Calculated properties

When a 2D slab of Cr1 Sn1 Te3 is calculated with PBEsol, the electron affinity is 4.68 eV. We ran r2SCAN on a 2D slab of Cr1 Ge2 Mo1 Te6 and found that its electron affinity is 4.76 eV. When a sheet of GaS is calculated with HSE06@PBE, the electron affinity is 3.44 eV. We ran PBEsol on a 2D slab of Cl1 Sc1 Te1 (+2% biaxial strain in its plane) (remark: doubtful) and found that its electron affinity is 3.78 eV. When a sheet of PdTe2 (+1% biaxial strain in its plane) is calculated with HSE06@PBE, the electron affinity is 3.87 eV. We ran WC on a 2D slab of Mo1 O6 W1 (+2% uniaxial strain in its plane, at right angles to a shortest lattice vector) (remark: doubtful) and found that its electron affinity is 7.30 eV. We ran PBE on a sheet of MoO3 (-1% uniaxial strain in its plane, at right angles to a shortest lattice vector) and found that its electron affinity is 6.70 eV. When a 2D slab of Cd1 Cl4 Mn1 (+2% uniaxial strain in its plane, at right angles to a shortest lattice vector, other dimensions held) is calculated with HSE06, the electron affinity is 3.22 eV. We ran PBEsol on a 2D slab of Bi2 Sb2 Se3 Te3 and found that its electron affinity is 4.96 eV. We ran HSE06@PBE on a 2D slab of Br1 N1 Zn2 (-1% biaxial strain in its plane) (remark: doubtful) and found that its electron affinity is 3.35 eV. We ran SCAN on a sheet of SnGeHf2O6 (+0.5% biaxial strain in its plane) (remark: doubtful) and found that its electron affinity is 2.69 eV. We ran LDA on a sheet of Hf3Se5Te (-0.8% uniaxial strain along a shortest lattice vector) and found that its electron affinity is 5.19 eV. When a 2D slab of I2 Mg1 (-0.8% uniaxial strain in its plane, at right angles to a shortest lattice vector) is calculated with vdW-DF-cx, the electron affinity is 2.51 eV. When a 2D slab of Cd1 Cl2 is calculated with r2SCAN, the electron affinity is 3.70 eV. We ran PBE on a sheet of PbO (+1.5% biaxial strain in its plane) and found that its electron affinity is 1.76 eV. We ran HSE06@PBE on a 2D slab of Ga1 Te1 (+0.75% biaxial strain in its plane) and found that its electron affinity is 3.67 eV.